Simulation summary

Compound	Symmetry	Case	Theory	Remark	Result
dissociation of adsorbed CH₂NH into CHNH* and H* on Si-terminated C54 TiSi₂(111)	-	-	rev-vdW-DF2	-	C-H separation at the saddle point for the dissociating bond 1.68 Å; TS imaginary mode frequency with a frozen slab (absolute value) 885 cm^-1; Bader charge on the adsorbate in the transition state (net) -1.63 e; ΔZPE‡ (forward) -0.15 eV
Zr(NEtMe)4 adsorbed on Ru(0001), with a full layer of H in fcc hollows	-	coverage 0.63 per nm², intact	r2SCAN+rVV10	-	energy cost of deforming the surface to its adsorbed geometry 0.01 eV; E(adsorbate in adsorbed geometry) − E(relaxed free adsorbate) 0.30 eV; adsorbate-slab interaction energy, excluding deformation energies -1.50 eV; nonlocal dispersion component of E_ads -1.08 eV
a-In-Ga-O (cation ratio In:Ga = 1:5)	-	Ga atom (bonded to 4 O at 1.85 to 1.88 Å), defect-free quenched configuration #2	LAK on r2SCAN geometries	such values missed their lab check; a learned potential made the glass	⁷¹Ga quadrupolar coupling constant C_Q 13.1 MHz
F_i defect in amorphous In-Ga-Zn oxide, cation ratio In:Ga:Zn = 10:1:1	-	EF = E_CBM, μ = ½E(F₂)	r2SCAN meta-GGA	a learned potential made the glass; not checked against measurements	standard deviation of the defect formation energy across sites (q = -1) 0.29 eV
ferroelectric LiTaO3	R3c	interstitial Ru	r2SCAN with HSE06 band edges	a lower state may be missing; a further charge may be stable	lowest value of q among the stable charge states 0.00 e
alpha-GaN	-	Nb substitutional on Ga (NbGa), spin-polarized, total moment 0 μB at charge state +2 and 1 μB at charge state +1	HSE06 hybrid DFT	such values missed their lab check	PL band width W(0 K) for hole capture by the +1 state 0.46 eV
Ni(CH2CHCH) adsorbed on Ni(111)	-	-	r2SCAN+rVV10//rev-vdW-DF2	the same calculation in rev-vdW-DF2 missed its lab check	E_f [reference phases: Ni(s), CH₄(g), H₂(g)] 3.89 eV
ScAlGe	Cmcm	r2SCAN structure, axes a < c < b	LAK	-	resistivity–mean free path product for transport along a, constant-λ approximation 14.2 ×10⁻¹⁶ Ω m²; ρ₀λ product along b (constant mean free path approximation) 24.8 ×10⁻¹⁶ Ω m²; product of bulk resistivity and electron mean free path for current along c, with constant mean free path 23.1 ×10⁻¹⁶ Ω m²; product of bulk resistivity and electron mean free path ρ0λ (constant λ, conductivity averaged over directions) 19.5 ×10⁻¹⁶ Ω m²
gaseous CoClBr	-	name: bromochlorocobalt	binary-encounter-Bethe (BEB) theory on Hartree-Fock orbitals with an ωB97M-V threshold	not checked against measurements; Hartree-Fock's electronic state may differ from DFT's	σ_ion (total, electron impact, 100 eV) 9.39 Å²; σ_ion (total, electron impact, 200 eV) 7.48 Å²; σ_ion (total, electron impact, 500 eV) 4.50 Å²; σ_ion (total, electron impact, 1000 eV) 2.78 Å²
single Nb atom on freestanding 1T-PtS₂ monolayer with one S vacancy in the top S layer	-	landing site when arriving from above, periodic 47-atom sheet	HSE06+rVV10 on r2SCAN+rVV10 geometries	-	HOMO energy relative to the vacuum level on the atom's side -6.27 eV; lowest unoccupied molecular orbital (LUMO) energy with respect to the vacuum on the atom's side of the sheet -4.22 eV
gas-phase dissociative ionization e⁻ + In(CH2tBu)Cl2 → InCl2 + CH2tBu⁺ (rearranged) + 2 e⁻	-	-	PBE0-D3(BJ)//ωB97X-D3(BJ)	not checked against measurements	thermochemical threshold at 0 K 8.96 eV
reaction between adsorbed Al(CH₃CH(CH₂)CH₃)2 and adsorbed RuCl₂(CO)₃ yielding Al(CH₃CH(CH₂)CH₃)2Cl and RuCl(CO)₃ adsorbates on aluminum-terminated RuAl(100)	-	-	RPBE//rev-vdW-DF2	this method puts whole depositions too far uphill	reaction energy E_rxn, non-interacting separate adsorbates -0.80 eV
InGaZnO₄	P2/m	vacancy on the In sublattice (VIn), cations ordered, energetically most favourable configuration at each charge	HSE06 hybrid DFT	an unsure charge correction; not checked against measurements	∂(ε(-2/-3) − E_VBM)/∂P -2 meV/GPa; rate of change with pressure of EC − ET for the (-2/-3) level 25 meV/GPa
polar orthorhombic (Pca21) HfO2 with Mg on 3.12% of the cation sites and compensating vacancies on 1.56% of the O sites	-	(111) film at 0% biaxial strain, one quasi-random Hf31MgO63 cell, uniform polarization reversal with the polar and spacer layers swapping roles	DFT (PBEsol)	not checked against measurements	energy of the switched state referenced to the as-built state, dopants staying on the same sites 18.6 meV per formula unit; half the switched polarization along c 51.3 μC/cm²
a-TiO₂ slab with 4.1 surface OH per nm²	-	reaction OH* + AcOH → OAc* + H2O (AcOH = acetic acid), 1.46 nm² periodic slab, gas held at 10 Pa	transition-state theory on ωB97M-V//r2SCAN+rVV10	r2SCAN+rVV10 missed its lab check on sticking probabilities; one patch of a glass that a learned potential made	Ea(from adsorbed state, 250 °C) in the Arrhenius rate law 0.20 eV; log10 of the forward rate constant from the adsorbed state (s⁻¹) at 250 °C 10.7; log10 of the rate constant of the reverse reaction in s⁻¹ at 250 °C 11.7; log10 of the reactive uptake coefficient at 250 °C 0.0
K–V pair (neutral atoms, isolated)	-	lowest state found, E(AB) − E(A) − E(B)	scalar-relativistic PBE0	not checked against measurements	pair potential V(r) at r = 0.2 Å 8400.9 eV; pair potential V(r) at r = 0.25 Å 5322.8 eV; pair potential V(r) at r = 0.3 Å 3494.4 eV; pair potential V(r) at r = 0.35 Å 2384.0 eV; pair potential V(r) at r = 0.4 Å 1669.7 eV; pair potential V(r) at r = 0.45 Å 1202.9 eV